According to PBEsol, Cu2 Se3 Sn1 Te1 Zn1 (space group Cm) has a lattice constant a of 8.186 Å, a unit cell dimension b of 8.140 Å, a c lattice constant of 7.053 Å, a calculated density of 5.850 g/cm3, a mean nearest-neighbor separation of 2.442 Å and a β (conventional cell) of 125.3 deg.
According to r2SCAN, B5N3As2 (space group Cm) (-2% biaxial strain in the (001) plane) has a lattice constant a of 9.363 Å, a unit cell dimension b of 2.849 Å, a c lattice constant of 7.169 Å, a calculated density of 4.855 g/cm3, a mean nearest-neighbor separation of 1.662 Å and a shortest bond length from As to its first coordination sphere of 1.936 Å.
According to r2SCAN, Ba1 Cu1 Sc1 Se3 (space group Cmcm) (under uniaxial strain of -1.5% in the [100] direction) has a lattice constant a of 4.004 Å, a unit cell dimension b of 14.01 Å, a c lattice constant of 10.27 Å, a calculated density of 5.566 g/cm3, a mean nearest-neighbor separation of 2.612 Å and a shortest bond length from Sc to its first coordination sphere of 2.727 Å.
According to PBEsol, Bi2 Fe1 O6 Sr1 (space group R3) (all spins aligned parallel) has a lattice constant a of 5.762 Å, a c lattice constant of 15.12 Å, a calculated density of 7.534 g/cm3 and a mean nearest-neighbor separation of 2.125 Å.